Calculated properties

Compound & Symmetry & Case & Functional & Result \\
\hline
WCu2Pt & P4/mmm & on the lattice of WMo2Pt & r²SCAN & in-plane ρ_0 × λ (⊥ c) 6.016 10⁻¹⁶ Ω m²; ρ_0 × λ (∥ c) 13.81 10⁻¹⁶ Ω m² \\
fcc Ir & Fm-3m & +3.6% uniaxial strain along [001] & AM05 & in-plane ρ_0 × λ (⊥ c) 3.852 10⁻¹⁶ Ω m²; ρ_0 × λ (∥ c) 3.488 10⁻¹⁶ Ω m² \\
TaNbMo & P3m1 & - & PBEsol & in-plane ρ_0 × λ (⊥ c) 5.757 10⁻¹⁶ Ω m²; ρ_0 × λ (∥ c) 5.732 10⁻¹⁶ Ω m²; Poisson's ratio (Hill) 0.365; aggregate compressional wave velocity V_P 4.987 km s⁻¹; S-wave velocity of the polycrystalline material 2.300 km s⁻¹; Debye temperature derived from elastic moduli 301.7 K \\
hexagonal close-packed Lu & - & - & LDA & in-plane ρ_0 × λ (⊥ c) 13.20 10⁻¹⁶ Ω m²; ρ_0 × λ (∥ c) 5.847 10⁻¹⁶ Ω m² \\